DFT results

According to hybrid DFT (HSE06), ThPoO [P4/nmm] has a computed band gap of 1.13 eV.
At the DFT (r2SCAN) level, the Mössbauer signal from 193Ir nuclei in MoRh₄Ir [Cmmm] shows an isomer shift against Ir metal (Ir) of 1.11 mm/s.
According to DFT (r2SCAN), BaMgTl [P4/nmm] has a plasma frequency of 3.30 eV, a rms Fermi velocity of 4.77 ×10⁵ m/s, a resistivity times mean free path of 22.8 ×10⁻¹⁶ Ω m², a lowest plasma frequency of 1.13 eV, a highest plasma frequency of 3.96 eV and a resistivity times mean free path along best axis of 15.8 ×10⁻¹⁶ Ω m².
At the DFT (r2SCAN) level, Ca₂Pd₅Al₂Sn [P4/mbm] shows an absorption of a small sphere in water (400 to 700 nm) of 26 μm²/μm³ and an absorption of a small sphere in water (700 to 1350 nm) of 5.1 μm²/μm³.
According to DFT (r2SCAN), Zr3Fe [C2/m] has a mean Bader charge (Zr) of 0.64 e and a mean Bader charge (Fe) of -1.92 e.
At the DFT (r2SCAN) level, MgZrN₂ [R3̄m] shows an electrons per atom (filled shells, Zr 4d) of 2.1, a band centre from the valence band top (filled shells, Zr 4d) of -3.08 eV, an electrons per atom (filled shells, N 2p) of 4.5 and a band centre from the valence band top (filled shells, N 2p) of -2.31 eV.
At the DFT (r2SCAN) level, PtGa₅ [I4/mcm] shows a permittivity at 633 nm (ε1) of 3.5 and a permittivity at 633 nm (ε2) of 43.
At the DFT (r2SCAN) level, La2TiN3 [C2/c] shows an electrons per atom (filled shells, La 5d) of 1.5, a band centre from the Fermi level (filled shells, La 5d) of -3.34 eV, an electrons per atom (filled shells, La 4f) of 0.2, a band centre from the Fermi level (filled shells, La 4f) of -3.08 eV, an electrons per atom (filled shells, Ti 3d) of 2.3 and a band centre from the Fermi level (filled shells, Ti 3d) of -3.97 eV.
According to DFT (r2SCAN), La₁₂ScMg₃ [P4/mmm] has a bulk modulus of 28 GPa.
According to DFT (r2SCAN), Y2PtSi2 [C2/m] has an elastic constant (C46) of 10.8 GPa.
At the DFT (r2SCAN) level, NaTl₃Tc₂O₈ [C2/m] shows a states at the Fermi level per eV per atom of its element (Tl 6s) of 0.005, a states at the Fermi level per eV per atom of its element (Tl 6p) of 0.033, a states at the Fermi level per eV per atom of its element (Tc 4d) of 0.44 and a states at the Fermi level per eV per atom of its element (O 2p) of 0.10.
At the DFT (r2SCAN) level, Sr₂NiPtIn₄ [Amm2] shows an elastic constant (C44) of 29.3 GPa, an elastic constant (C55) of 27.2 GPa and an elastic constant (C66) of 52.9 GPa.
At the r2SCAN+rVV10 level, KTl2YCl6 [P21/c] shows a computed band gap of 4.69 eV.
At the DFT (r2SCAN) level, Pd₄AgB [Immm] shows a reflectance (450 nm) of 57 %, a reflectance (550 nm) of 63 %, a reflectance (633 nm) of 63 % and a reflectance (650 nm) of 63 %.
According to DFT (r2SCAN), Ce₂YTiN₅ [Cmc2₁] has a volume of 14.5 Å³/atom.
At the DFT (r2SCAN) level, Y₂Ga₂Al [C2/m] shows an electrons per atom (filled shells, Al 3p) of 2.1 and a band centre from the Fermi level (filled shells, Al 3p) of -3.36 eV.